Compound & Theory & Adsorbate Ta–N bond length [Å] \\
\hline
Ta(CH$_{3}$OH)(CH$_{3}$O)$_{2}$N on N-terminated ε-TaN(10-11) & rev-vdW-DF2 & 2.01 \\